Simulation summary

HgY (space group Pm-3m) by PBEsol → incompressibility 75 GPa
Al4Os3Ni (space group Im-3m) by PBEsol → incompressibility 233 GPa